Simulation summary

According to derived from HSE06 and from an estimate of the branch point (r²SCAN), CdBeS2 in #122 has a shifted height of the branch point above the valence-band top of 1.912 eV.